diamond cubic silicon (space group Fd-3m), F interstitial adjacent to Se at a substitutional site, charge 0, spin 1/2, about Cs symmetry, nucleus: Si with 4 Si at 2.34 to 2.36 Å, 5.79 Å from the atom with the most spin, mean of 2 alike
functional: r²SCAN on HSE06 geometries
remark: probably depends on the cell's size; sensitive to the k-mesh
spin-up minus spin-down electron count in the atom's Voronoi cell: 0.004 electrons

hydroxylated monoclinic HfO2(-111), with 2.3 terminal OH and 2.3 bridging OH per nm², etch step HF(g) → F (on 1 Hf) + H (on 1 O), with the surface's H-O formed, and O-H parted (HF splitting its H-F bond, starting over Hf and O), 1.31 nm² cell
functional: ωB97M-V//r²SCAN+rVV10
remark: not checked against measurements
reaction energy from the separated reactants to the product: -1.69 eV

Al3Sc (scandium trialuminide) (space group Pm-3m), L1_2 phase, under uniaxial tensile stress along [221]
functional: r2SCAN
min. phonon freq. (15% tensile strain, small-supercell q-points, excl. Γ acoustic modes, imaginary if < 0): 0.84 THz

amorphous SiO2 with 4.1 OH/nm², band of the Si-O stretch of OH bonded to Si (2 modes per cell) at the reacting site before the step O-H* + (O)2Hf(NEtMe)2* → (O)3Hf(NEtMe)* + HNEtMe (earlier: Hf(NEtMe)4 binds at O-H and loses NEtMe as HNEtMe, then the grafted group loses NEtMe as HNEtMe to another O-H), A_cell = 1.5 nm²
functional: PBEsol
remark: one small patch, and a learned potential made the glass
mean length of the bonds involved in the stretch: 1.605 Å